Formula	Space group	Case	observed	Functional	Result
K$_{2}$TaNbO$_{6}$	Fm$\bar{3}$m	-	-	r2SCAN+rVV10	conduction-band effective mass 0.42 m_e
BaSrSb	Imm2	-	-	DFT-PBE	theoretical density 4.630 g/cm3; mean NN distance 3.476 angstrom; cell length a 5.169 angstrom; lattice parameter b 5.230 angstrom; unit cell dimension c 18.40 angstrom; average of the 9 shortest interatomic distances from the Sb site 3.650 angstrom
Si6C5Ge	P3m1	at 3 GPa	-	GFN1-xTB (tight binding)	calculated band gap E$_{g}$ 0.00 eV
W$_{2}$MoO$_{9}$	Cmmm	-2.25% equibiaxial strain in (001)	-	DFT (r2SCAN)	maximum distance from O to its first-shell neighbors 1.907 angstrom; ε$_{zz}$ (z normal to the (001) plane) 0.283 %
platinum dibismuthide	P31m	-	-	DFT-PBEsol	average DOS within approximately ±0.2 eV of the Fermi level 0.401 states/eV per atom
tetragonal perovskite strontium hafnate	-	-	SrHfO3 (cubic perovskite, Pm-3m): band gap 6.1 eV	PW91	calculated band gap E$_{g}$ 4.11 eV
HfNbCN	P4/mmm	-	-	DFT-PBE	cell volume per atom 11.5 A^3/atom
SrCaPb$_{2}$Se$_{6}$	I$\bar{4}$2m	-	-	MACE-MPA-0 (machine-learned potential)	lowest Γ-point phonon frequency excluding acoustic modes (imaginary reported as negative) -105.0 1/cm
In$_{2}$GaAlS$_{6}$	R3	R3 configuration, 12% heteroatomic pairs	-	DFT-PBEsol	formation energy from the elements -0.70 eV atom⁻¹
IrRhCu$_{6}$	P$\bar{6}$m2	-	-	DFT-PBEsol	average DOS within approximately ±0.2 eV of the Fermi level 0.899 states/eV per atom
Ga$_{2}$Se$_{2}$Te	R$\bar{3}$m	-	-	PBE+D3(BJ)	average DOS within approximately ±0.2 eV of the Fermi level 0.292 states/eV per atom
Pb$_{2}$MnCdO$_{4}$	P4/mmm	-	-	DFT-PBE	cell volume per atom 16.5 A^3/atom